First-principles data

When KNaZrCl6 (space group P-31c) is calculated with r²SCAN+rVV10 shifted to the HSE06 gap, the refractive index at long wavelengths is 1.70, the electronic permittivity is 2.91, the refractive index at 589 nm is 1.74, the birefringence at long wavelengths is 0.002, the birefringence at 589 nm is 0.002 and the Abbe number is 28. When KPuGeO₅ (space group C2/c, no. 15) is calculated with r²SCAN shifted to the HSE06 gap, the refractive index at long wavelengths is 2.00, the electronic permittivity is 3.99, the refractive index at 589 nm is 2.13, the birefringence at long wavelengths is 0.183, the birefringence at 589 nm is 0.281 and the onset of direct absorption at 1 per μm is 2.41 eV. We ran r²SCAN shifted to the HSE06 gap on silver(I) metaphosphate (AgPO₃) (space group P2₁/c, no. 14) and found that its refractive index at long wavelengths is 1.74, its electronic permittivity is 3.03, its refractive index at 589 nm is 1.76, its birefringence at long wavelengths is 0.055, its birefringence at 589 nm is 0.059 and its Abbe number is 50. We ran r²SCAN shifted to the HSE06 gap + SOC on LaMg₃Bi₃ (space group R-3, no. 148) and found that its refractive index at long wavelengths is 3.79, its electronic permittivity is 14.4, its refractive index at 589 nm is 4.26, its birefringence at long wavelengths is 0.250, its birefringence at 589 nm is 0.229 and its onset of direct absorption at 1 per μm is 0.92 eV.